Computed values

GGA-PBEsol gives La$_4$ScIn$_3$O$_{12}$ [P-1] an enthalpy of mixing ΔH$_{mix}$ from the Pnma end members LaInO$_3$ and LaScO$_3$ of 0.678 meV per atom.